Calculated properties

Crystal, Symmetry, Case, Method, Result, expt.
orthorhombic Zn2GeO4, #62, -, HSE06, computed smallest valence-to-conduction band separation at the same k-point 4.04 eV; computed SOC-corrected band gap 4.04 eV, Zn2GeO4 (R-3): band gap 4.68 eV
tetragonal TiBaO3, #99, -, r²SCAN, density 5.97 g/cm^3; formation energy with respect to competing phases -38 meV atom⁻¹; E_coh 6.44 eV/atom, "density 5.9988 g/cm³ (tetragonal, single crystal, 298 K)"
orthorhombic potassium magnesium tin phosphide K2Mg3SnP4, #21, -, HSE06, formation energy of the most stable exchange antisite pair 0.27 eV, -
Hg3TeI4, I-4m2, -, r2SCAN+rVV10, volume 39 A^3/atom, -
triclinic Fe-Al-Sn compound Fe3Al3Sn2, #2, -, r²SCAN, G 56 GPa; elastic modulus 141 GPa, -
tetragonal ordered Mg0.5Cd0.5Br2, #82, -, HSE06, heat of formation -1.3 eV/atom, -
tetragonal Al9Ag16B7S32, #82, treated as non-magnetic, B3LYP, heat of formation -0.7 eV/atom, -
GaMo2C MAX phase, -, -, linear response in r2SCAN, electron-phonon mass enhancement parameter λ at the r2SCAN level 0.86, -
orthorhombic hafnium copper germanide Hf2CuGe4, #63, (021) surface plane, r²SCAN, WF 4.6 eV, -
orthorhombic Mn-Co-Pb compound Mn2CoPb3, #65, (001) surface plane, "BEEF-vdW, on RPBE's structures", E_ads(O) from BEEF-vdW -0.90 eV, -
Heusler GaZrNi2, #225, "(331) surface plane, treated as non-magnetic", GGA-PBEsol, surface energy per unit area 2.0 J/m^2, -
hexagonal lanthanum antimonide La5Sb3, #193, (10-12) surface plane, r2SCAN+rVV10, WF 3.0 eV, -